First-principles data

## K<sub>4</sub>BrF<sub>3</sub> (Pm-3m, cubic)
DFT-PBEsol results
remark: doubtful: the cell and its end members may not have kept one structure
ΔE<sub>mix</sub> vs. Fm-3m KF and Fm-3m KBr: 162.9 meV per atom